| crystal | space group | method | result |
|---|---|---|---|
| HfTi4Ni | P4/mmm, no. 123 | r2SCAN | Ti–Ni nearest-neighbor distance 2.60 Å; dNN(Ti–Ti) 2.82 Å; dNN(Hf–Hf) 2.98 Å |
| Sc2ZrAuN | P4/mmm, no. 123 | r2SCAN | Sc 3d partial density of states at the Fermi level per eV per Sc atom 0.70; Zr 4d partial density of states at the Fermi level per eV per Zr atom 0.80; Au 5d partial density of states at the Fermi level per eV per Au atom 0.12; N 2p partial density of states at the Fermi level per eV per N atom 0.024 |
| La5AuGa4Al15 | I4mm | r2SCAN | colour parameter L* 81; CIELAB a* (+ red, − green) 2; b* 1; CIELAB chroma C* 3 |
| FrYbTe2 | R-3m, no. 166 | r2SCAN+rVV10 | Yb–Te nearest-neighbor distance 3.08 Å; Fr–Te nearest-neighbor distance 3.85 Å |